hybrid DFT (HSE06) gives C7H3N2NaO6 in P3121 a theoretical band gap E_g of 3.57 eV.
r²SCAN+rVV10 predicts that Sn3SeS2 in P-3m1 has an average Bader volume of Sn of 22.5 Å^3, an average Bader volume of Se of 29.6 Å^3 and an average Bader volume of S of 26.4 Å^3.
DFT (r2SCAN) gives Zr2RuAl3 in P63/mmc an absorption cross section per particle volume (C_abs/V) for a small sphere immersed in water, 400 to 700 nm of 14 μm²/μm³ and an absorption cross section per particle volume (C_abs/V) for a small sphere immersed in water, 700 to 1350 nm of 4.1 μm²/μm³.
r²SCAN+rVV10 predicts that La3AuGeSe7 in P63 has a basal-plane hole effective mass of 0.80 m₀ and a hole effective mass along the c axis of 3.8 m₀.